AgSbS in Pnma, holes; r2SCAN with spin–orbit coupling (remark: The undoped crystal's own electrons and holes change the coefficient by 10 μV/K or more up to 10¹⁸ per cm³ at 300 K, up to 10¹⁹ at 600 K and up to 10²⁰ at 900 K, and the second set's often at heavier doping and lower temperature too. Those values, of which some even have their sign reversed, hang on the gap, and on giving electrons and holes the same relaxation time. r2SCAN usually makes a gap too narrow. HSE06 gives these bands a gap of 0.70 eV); largest ratio of power factor to scattering time at 300 K with a thermopower of at least 100 μV/K in magnitude: 2.9 ×10¹⁰ W/(m K² s); largest ratio of power factor to scattering time at 600 K with a thermopower of at least 100 μV/K in magnitude: 20 ×10¹⁰ W/(m K² s)
BCoW in Pnma, hole carriers; r2SCAN with spin–orbit coupling (remark: The undoped crystal's own electrons and holes change the coefficient by 10 μV/K or more up to 10²¹ per cm³ at 300 K, up to 10²¹ at 600 K and up to 10²¹ at 900 K, and the second set's often at heavier doping and lower temperature too. Those values, of which some even have their sign reversed, hang on the overlap, and on giving electrons and holes the same relaxation time. r2SCAN can close a real gap. HSE06 gives these bands no gap); maximum power factor divided by relaxation time at 600 K: 1.9e-05 ×10¹⁰ W/(m K² s); maximum power factor divided by relaxation time at 900 K: 0.00024 ×10¹⁰ W/(m K² s)